Simulation summary

MnPt2Zn8 [Immm, no. 71] | HSE (remark: not the ground state) | net magnetic moment μ: 0.35 μB per atom
Nb2W3Mo2 [R-3m, no. 166], neutral molybdenum on the niobium site (MoNb), supercell of 28 atoms | r²SCAN | avg. 1NN radial relaxation around the defect (+ outward, − inward): -0.012 angstrom | greatest distance moved by any host atom: 0.022 angstrom